| Compound | Symmetry | Method | Real part of the dielectric constant at a wavelength of 633 nm | Dielectric loss factor ε″ at 633 nm wavelength |
|---|---|---|---|---|
| Sc₆PSe₃S₂ | C2/m | r²SCAN | -2.9 | 5.2 |
| LaSc₃Al₄ | Pmma | r²SCAN | -0.54 | 24 |
| La₅YP₆ | C2/m | r2SCAN+rVV10 | 8.2 | 8.4 |
| MgCu₂In | Fm3̄m | r²SCAN | 4.4 | 36 |